DFT results

Formula, System, Method, Remark, Highest filled level relative to the wurtzite film's (aligned at the anions) [eV], Lowest empty level relative to the wurtzite film's (aligned at the anions) [eV]
"layered hexagonal GaN co-doped with 8.33 cat% Zn and 8.33 cat% Zr, held flat", "0% biaxial strain relative to the wurtzite phase's (0001) plane, one Ga40Zn4Zr4N48 SQS cell", HSE06 on r²SCAN+rVV10 geometries, not checked against measurements, 0.32, 0.16
"layered hexagonal AlN co-doped with 16.7 cat% Mg and 16.7 cat% Ti, held flat", "-1% biaxial strain relative to the wurtzite phase's (0001) plane, one Al32Mg8Ti8N48 SQS cell", HSE06 on r²SCAN+rVV10 geometries, not checked against measurements, 0.82, -0.41
"layered hexagonal AlN co-doped with 16.7 cat% Mg and 16.7 cat% Si, held flat", "-1% biaxial strain relative to the wurtzite phase's (0001) plane, one Al32Mg8Si8N48 SQS cell", HSE06 on r²SCAN+rVV10 geometries, not checked against measurements, 0.65, 0.62
"layered hexagonal GaN co-doped with 8.33 cat% Zn and 8.33 cat% Ti, held flat", "+2% biaxial strain relative to the wurtzite phase's (0001) plane, one Ga40Zn4Ti4N48 SQS cell", HSE06 on r²SCAN+rVV10 geometries, not checked against measurements, 0.36, 0.31
"layered hexagonal GaN co-doped with 16.7 cat% Ca and 16.7 cat% Ti, held flat", "+2% biaxial strain relative to the wurtzite phase's (0001) plane, one Ga32Ca8Ti8N48 SQS cell", HSE06 on r²SCAN+rVV10 geometries, not checked against measurements, 0.25, -0.32